Task: estimate the PBE0-D3(BJ)//ωB97X-D3(BJ) result for the gas-phase protolysis NiCp(NO) + HCl → NiCl(NO) + CpH (remark: the same calculation in ωB97M-V missed its lab check on activation energies; spin-contaminated; part of the path wasn't followed, so the barrier may be higher; a lower saddle may exist).
Answer: activation enthalpy at 298 K (from separated reactants, singlet path) 61.1 kJ/mol

Task: estimate the rev-vdW-DF2 on r2SCAN+rVV10 geometries result for the reaction Si-O + CH3OH → Si-OCH3 + H-O of one molecule with one Si-O bond in organosilica glass (SiCOH) with Si:CH3 = 3:1 (model composition Si30C10O55H30) (at one 1.63 Å bond picked for a low product, with the attacked Si bonded to 3 O and 1 C, and the leaving O to 2 Si at an angle of 151° to the bond) (remark: barely checked against measurements; the glass is a bond-switching model; probably about 0.2 eV too low, to judge by coupled cluster on molecules).
Answer: transition-state energy (relative to the free gas and the empty glass) 0.89 eV and activation barrier (from the molecule's lowest state beside the bond) 0.97 eV

Task: estimate the ωB97X-D3(BJ) result for the transition state of the gas-phase protolysis WO2ClI + HI → WO2I2 + HCl (singlet path).
Answer: H-Cl distance (forming bond) 1.70 Å and H-Cl Mayer bond order (forming bond) 0.30

Task: estimate the RPBE on r2SCAN geometries result for an V atom occupying an Ni site in amorphous Ni50Ta50 (mean over sites) (remark: not checked against measurements; a learned potential made the glass; only 2 sites gave a value).
Answer: substitution energy (against bulk V and bulk Ni) 0.66 eV

Q: What does r2SCAN+rVV10 give for the reaction Si-O + NH3 → Si-NH2 + H-O of one molecule with one Si-O bond in TiSi2O6 in the amorphous state (at one 1.64 Å bond picked for a low transition state, with the attacked Si bonded to 4 O, and the leaving O to 1 Si and 1 Ti at an angle of 140° to the bond, in the product) (remark: a learned potential made the glass)?
A: The Bader charge of the attacked Si is 3.22 e, the Bader charge of the leaving O is -1.14 e, the Bader charge of the molecule's N is -1.61 e and the Bader charge of the transferred H is 0.65 e.

Q: What does rev-vdW-DF2 on r2SCAN+rVV10 geometries give for the reaction Si-H + H2 → Si-H + H2 of one molecule with one Si-H bond in amorphous Si52N56H16 (a model of Si-rich SiN:H at 13 at.% H concentration) (at one 1.49 Å bond picked as typical, with the attacked Si bonded to 1 H, 1 N and 2 Si, and the leaving H to 1 Si) (remark: the same calculation in r2SCAN+rVV10 missed its lab check on reaction energies; the glass is a bond-switching model; an exchange, so it measures only a rearrangement of the glass)?
A: The reaction energy (from the free gas and the empty glass, with the by-product removed to the gas, negative if favourable) is 0.00 eV.

Q: What does PBEsol (partly with r2SCAN force constants) + T-matrix and Boltzmann transport give for a palladium-on-aluminum substitution (PdAl) in wurtzite aluminum nitride (charge -3, no free-carrier scattering, 1e20 defects/cm³, averaged over directions) (remark: the same calculation in r2SCAN missed its lab check on dopants that give free carriers; from a small supercell, whose images affect the defect strongly; rough, as an atom is too loosely held to be harmonic)?
A: The lattice thermal conductivity at 300 K (with only the defect's mass change) is 136 W/(m K).

Task: estimate the HSE06 ΔSCF on r2SCAN+rVV10 geometries result for a C atom (in a molecule with no bond to the surface; bonded to 2 H, C and P) of intact adsorbed BuPO3H2 on surface-hydroxylated (0001) α-Al2O3 (areal density of bridging OH = 15.3 nm⁻²) (coverage 0.73 per nm²) (remark: its lab check passed, but had no case like this).
Answer: core-level C 1s binding energy (from the vacuum level of the adsorbate-free surface, calibrated to one measured line) 289.62 eV